First-principles data

| Formula | Symmetry | Case | Method | Surface energy [J/m2] |
|---|---|---|---|---|
| trigonal BaSi2 | P-3m1 | (11-20) surface, 10.1 Å film | PET-MAD-S 1.6 (machine-learned potential) | 0.47 |
| Ti5Co4Al(101) surface | P4/mmm | 11.3 Å thick | PET-OMat-S (machine-learned potential) | 2.11 |